DFT results

formula & space group & case & functional & remark & result & experimental value \\
\hline
Sn₃GeO₈ & C222, #21 & In dopant on a Sn site (In_Sn) (site 2 of 2), site fraction 1/9 & DD-RSH-CAM & - & calculated maximum gap around the Fermi energy 2.973 eV; calculated E_LUMO − E_HOMO 1.295 eV; total spin magnetic moment of the cell 1 μB; maximum atom-resolved spin moment 0.325 μB & - \\
VCuGa₂ & P4/mmm, #123 & neutral Cu-site vacancy (v_Cu), supercell size: 32 atoms & r²SCAN+SOC & - & electronic density of states near the Fermi level (within about 0.4 eV) 0.361 states/eV per atom & - \\
Al₈Si & I4/mmm, #139 & (101) surface, slab thickness = 7.2 Å & r²SCAN & - & surface energy 1.06 J m⁻² & - \\
Ga3PAsSb & P21 & - & r²SCAN & - & unit-cell parameter a 4.048 Å; unit-cell parameter b 6.679 Å; c 10.72 Å & - \\
Ta₃W₅ & Im-3m, #229 & - & r²SCAN & - & density ρ 18.37 g/cc; mean NN distance 2.779 Å; unit-cell parameter a 6.418 Å; average distance from W to its 8 nearest neighbors 2.779 Å; average distance from Ta to its 8 nearest neighbors 2.779 Å & - \\
CsBaIrH6 & F-43m & Sn substituting for Ir, 1 in 8 & DD-RSH-CAM & - & calculated maximum gap around the Fermi energy 4.061 eV; calculated E_LUMO − E_HOMO 1.421 eV; total spin magnetic moment of the cell 1 μB; maximum atom-resolved spin moment 0.022 μB & - \\
L12 YPd3 & Pm-3m & (111) surface, 7.0 Å film & PBEsol & - & calculated electronic band gap 0.00 eV & bulk YPd3 (Pm-3m): band gap 0 eV (a metal, no gap) \\
Ba₂MnO₄ & I4/mmm, #139 & (100) surface, slab thickness = 9.8 Å & r²SCAN & not the ground state & electronic density of states near the Fermi level (within about 0.2 eV) 0.176 states/eV per atom; spin polarisation near the Fermi level 5.32 %; maximum atom-resolved spin moment 2.811 μB & - \\
Ta₃Au & P4/mmm, #123 & neutral Au-site vacancy (V_Au), 32-atom supercell, Ta-rich conditions & PBEsol & - & ΔE_f 2.35 eV & - \\
BaLaTi₂O₆ & P4/mmm, #123 & Hf dopant on a Ba site (Hf_Ba), site fraction 1/4 & PBEsol+DMFT & - & max. long-lived d moment (PM state) 0.247 μB; largest instantaneous d-electron local moment 1.285 μB & - \\
LaZnSi & P6₃/mmc, #194 & (11-20) surface, slab thickness = 6.3 Å & HSE12s & - & calculated electronic band gap 0.00 eV & - \\
Sc₂Hf₃N₄ & P-3m1, #164 & - & LDA & - & electronic density of states near the Fermi level (within about 0.4 eV) 0.323 states/eV per atom & - \\
Ca₂Mg₃La & P4/mmm, #123 & (101) surface, slab thickness = 11.1 Å & HSE12s & - & calculated electronic band gap 0.00 eV & - \\
Rb$_4$Cl$_3$Br & I4/mmm & rubidium-site potassium (next to 2 Br and 4 Cl), substituted fraction x = 1/16 & RS-DDH & - & calculated maximum gap around the Fermi energy 7.936 eV; calculated E_LUMO − E_HOMO 7.936 eV & - \\
LiCaAs & - & (001) film, about 8 Å thick, with Ba for the outermost Ca & PBEsol & - & mean NN distance 2.682 Å; shortest interatomic distance between a substituted site and the remainder of the film 3.009 Å & - \\
CaNi₂O₅ & Pmmn, #59 & - & PBEsol & doubtful & heat of formation -1.22 eV atom⁻¹ & - \\
Ni₇In₃ & C2/m, #12 & - & PET-OMat-S (machine-learned potential) & - & average volume per atom 13.5 Å3/atom & - \\
MgPt5Ga & P4/mmm & As substituting for Ga, 1 in 4 & optB88-vdW & doubtful: it includes the strain energy of another functional's geometry & energy of substitution 0.29 eV & - \\
MgCd₃Sn₂O₆ & Pm, #6 & neutral Sn-site vacancy (V_Sn) (site 1 of 2), supercell size: 24 atoms & r²SCAN0+SOC & - & calculated maximum gap around the Fermi energy 1.839 eV; calculated E_LUMO − E_HOMO 1.839 eV & - \\
SiO2 & Pnnm & Ga substituting for Si, 1 in 16 & r²SCAN+D3(BJ)-ATM & - & calculated maximum gap around the Fermi energy 5.119 eV; calculated E_LUMO − E_HOMO 0.826 eV & undoped SiO2 (phase not stated): band gap 9.0 eV (indirect) \\
Sr4CaAl9 & R-3m & neutral Ca-on-Sr antisite (14-fold site), 28-atom cell & r²SCAN+D3(BJ) & - & electronic density of states near the Fermi level (within about 0.4 eV) 0.411 states/eV per atom & - \\
CuF3 & P6322 & Zn substituting for Cu, 1 in 6 & r²SCAN & - & total spin magnetic moment of the cell 1 μB; maximum atom-resolved spin moment 1.129 μB & - \\
Ba₂AuIn₄Ge₃ & P-4m2, #115 & - & PBEsol & doubtful: it relaxed to a cell whose proportions differ from the given one's by over 8% & electronic density of states near the Fermi level (within about 0.4 eV) 0.392 states/eV per atom & - \\
tantalum diboride & I4₁/amd, #141 & (100) surface, slab thickness = 6.4 Å & r²SCAN & - & mean NN distance 1.980 Å; height difference between the highest and lowest nuclei in the film 4.893 Å; minimum nearest-neighbour distance 1.774 Å & - \\
Nb7B6S & P-1 & far pair & HSE06 & - & electronic density of states near the Fermi level (within about 0.4 eV) 0.313 states/eV per atom & - \\
VNb₄O₁₂ & P1, #1 & - & r²SCAN+D3(BJ)-ATM & - & maximum atom-resolved spin moment 0.795 μB & - \\
YSc₃In₃N₇ & Cm, #8 & neutral In-site vacancy (V_In) (site 1 of 3), 42-atom supercell, referenced to the pure elements & r²SCAN+D3(BJ)-ATM & - & ΔE_f 5.71 eV & - \\
Ta₅VCN₅ & P3m1, #156 & neutral Ta-site vacancy (v_Ta) (site 2 of 5), supercell size: 48 atoms & r²SCAN & - & average outward movement of the atoms coordinating the defect site 0.071 Å; maximum displacement of a host atom from its unrelaxed position 0.168 Å & - \\
Zr₂BiAs & P6₃/mmc, #194 & Pb dopant on a Bi site (Pb_Bi), site fraction 1/8 & LDA & - & electronic density of states near the Fermi level (within about 0.4 eV) 0.442 states/eV per atom & - \\
HfFe2Al & P4/mmm & - & r²SCAN & - & electronic density of states near the Fermi level (within about 0.4 eV) 0.668 states/eV per atom; spin polarisation near the Fermi level -65.73 %; maximum atom-resolved spin moment 0.630 μB & - \\
ScZr₂Fe & - & thin (001)-oriented layer, ca. 8 Å thick, in the ordered crystal's own setting & SOGGA & - & calculated electronic band gap 0.00 eV & - \\
L12 FePd₃ & Pm-3m, #221 & (311) surface, slab thickness = 3.5 Å & HSE06 & doubtful: the cells may be in different spin or electronic states, so their differences needn't come from the stated change & net magnetization 1.11 μB/atom & - \\